Calculated properties

Compound & Case & Method & R(Pt-O_LG) in the reactant, LG = leaving group [angstrom] & Total Wiberg-Mayer bond order to the leaving ligand & Bader charge of the leaving ligand in the reactant [e] & non-ZPE-corrected dissociation energy to fragments in their unrelaxed geometries [kJ/mol] \\
\hline
gas-phase reaction Pt(tfac)2 → Pt(tfac) + tfac & tfac: trifluoroacetylacetonato & PBE0-D3(BJ) & 1.974 & 0.88 & -0.52 & 546 \\